Calculated properties

Calculations on Nb4C3N (space group P-6m2) with LAK yield a density of electronic states g(E) within roughly 0.4 eV on either side of the Fermi level of 0.610 states/eV per atom.
Calculations on Ti2Mo2S3Se5 (space group P3m1, trigonal) with PBE+D3(BJ) yield a density of electronic states g(E) within roughly 0.4 eV on either side of the Fermi level of 0.261 states/eV per atom.